We ran DFT (r2SCAN) on SrAu2AgGe(100) surface in Imm2, no. 44 (8.8 Å thin film) and found that its work function is 3.72 eV.
When CsAlSe2(001) surface in C2/c, no. 15 (16.6 Å thin film) is calculated with MVS, the calculated band gap is 3.74 eV.
When InAl2P2As(10-10) surface in P6_3mc, no. 186 (6.9 Å thin film) is calculated with DFT (PBEsol), the electron affinity is 4.01 eV.
We ran M11 on CsRb2Na15As6 in P31m, no. 157 and found that its onset of strong absorption (10 per μm) is 4.871 eV, its reflectance at 589 nm is 10.95 %, its refractive index at 589 nm is 1.989, its extinction coefficient at 589 nm is 0.000, its refractive index at 193 nm is 2.971 and its extinction coefficient at 193 nm is 1.095.
When ScInSe2 in R3m is calculated with r²SCAN+SOC (remark: doubtful: it includes the strain energy of another functional's geometry), the formation energy is -1.36 eV per atom.
When NaCl-type SnSe(110) surface (10.5 Å thin film) is calculated with optB88-vdW, the work function is 4.43 eV. Experimentally, SnSe (Pnma) has a work function of 3.9 eV.
When the (11-20) surface of Co5NiCu in R3m (6.1 Å film) is calculated with DFT (r2SCAN), the surface energy is 2.45 J/m².
We ran hybrid DFT (HSE06) on Sc7Co2S2(010) surface in Imm2, no. 44 (13.5 Å thin film) (remark: doubtful: it includes the strain energy of another functional's geometry) and found that its surface energy is 1.90 J/m².
We ran r²SCAN+rVV10 on V5Cr4Zn(101) surface in P4/mmm, no. 123 (5.7 Å thin film) and found that its density of states within about 0.2 eV of the Fermi level is 1.113 states/eV per atom.
We ran PET-OMat-S (machine-learned potential) on La2RhCo3As4 in P-4m2, no. 115 and found that its elastic constant C44 is 68.80 GPa and its Poisson's ratio (Hill average) is 0.295.
When Hf6Zr2N(111) surface in Fm-3m, no. 225 (15.4 Å thin film) is calculated with r²SCAN+SOC, the density of states within about 0.2 eV of the Fermi level is 1.170 states/eV per atom.
We ran hybrid DFT (HSE06) on BeZn4S5(11-20) surface in R3m, no. 160 (7.4 Å thin film) and found that its electron affinity is 3.00 eV.
When an In-for-Au substitution (3-fold site) in Sr2Au6Ge3 in P31m, no. 157 (1 out of 18) is calculated with hybrid DFT (HSE06), the density of states within about 0.4 eV of the Fermi level is 0.331 states/eV per atom.
We ran DD-PBE0 on a neutral O vacancy (site 2 of 5) in Y6TaNbO14 in C2/m (44-atom cell) and found that its calculated widest gap near the Fermi level is 2.753 eV and its calculated gap between filled and empty levels is 2.546 eV.
We ran hybrid DFT (HSE06) on a Ru-for-Ca substitution in fluorite CaF2 (1 out of 8) (remark: doubtful) and found that its calculated widest gap near the Fermi level is 2.101 eV. As measured, undoped CaF2 (Fm-3m) has a band gap of 11.8 eV.
When a Zr-for-Hf substitution (next to 12 Al, 1 Hf and 3 Ti) in ordered Hf0.75Ti0.25Al2 in R3m, no. 160 (1 out of 12) is calculated with TM (remark: doubtful: it includes the strain energy of another functional's geometry), the substitution energy is -0.29 eV.